Computed values

Crystal  Space group  System  Method  Energy relative to the unstrained cell [meV/atom]  Mean in-plane stress, positive in tension [GPa]
rock-salt SnTe  Fm-3m  -2% biaxial strain in the (110) plane  PBEsol  8.238  -2.109